Calculated properties

[rSCAN] orthorhombic Ba2Mg2AsPO (space group Cmcm, no. 63) (remark: doubtful: it includes the strain energy of another functional's geometry): mixing energy relative to Ba2Mg2As2O and Ba2Mg2P2O in the I4/mmm structure = 3.265 meV per atom